Simulation summary

Crystal; Space group; Case; Theory; Remark; Result
LiAgCrO₄; I-4; under uniaxial strain of +3.6% in the [001] direction; WC; -; "onset of strong absorption (10 per μm) 2.192 eV; reflectance at 589 nm 24.86 %; refractive index at 589 nm 2.961; extinction coefficient at 589 nm 0.273; refractive index at 193 nm 2.048; extinction coefficient at 193 nm 0.842"
Ti₂FePtNi₄Pd₄; P1; -; DFT-PBEsol; -; "density of states within about 0.4 eV of the Fermi level 0.639 states/eV per atom; spin polarisation near the Fermi level -31.17 %; largest spin moment on one atom 3.250 μB"
SrPtPb; P-6m2; -; MACE-MPA-0 (machine-learned potential); -; "shear modulus (Hill average) 15.51 GPa; Young's modulus (Hill average) 41.81 GPa; energy relative to the P213 structure -1.98 meV/atom; Poisson's ratio (Hill average) 0.348; longitudinal speed of sound in a polycrystal 2.599 km/s; transverse speed of sound in a polycrystal 1.256 km/s"
MnCoF6; R-3; -; BLYP; not the ground state; largest spin moment on one atom 2.690 μB
Y2HfCu6; P6/mmm; -; DFT-r2SCAN; -; density of states within about 0.2 eV of the Fermi level 0.659 states/eV per atom
MoTlF₆; Fm-3m; -; r²SCAN-L; -; "density of states within about 0.2 eV of the Fermi level 1.040 states/eV per atom; spin polarisation near the Fermi level 100 %; largest spin moment on one atom 0.873 μB"
Sc₂Pt₃Pd₃; Pmmm; -; LAK; -; volume 16.6 Å³ per atom
ordered ScSb₀.₅As₀.₅; R-3m; -; DFT-PBEsol; -; elastic Debye temperature 339.2 K
Gd₂CuO₄; I4/mmm; -; DFT-PBEsol; -; "density of states within about 0.2 eV of the Fermi level 0.111 states/eV per atom; spin polarisation near the Fermi level 11.44 %; largest spin moment on one atom 6.772 μB"
MnPt₇; I4/mmm; with the lattice vectors of TiPt₇; DFT-r2SCAN; -; "mean distance to the nearest neighbour 2.754 Å; mean distance from the Mn site to its 12 nearest neighbours 2.759 Å"
Na₂PtS₂; Immm; under uniaxial strain of -0.8% in the [010] direction; DFT-HSE06; -; "longest distance from Pt to its first shell of neighbours 2.347 Å; mean transverse strain 0.133 %"
C18H16N2O4; P-1; at 1.5 GPa; rVV10; doubtful; hole mass (harmonic mean over directions) 4.133 m_e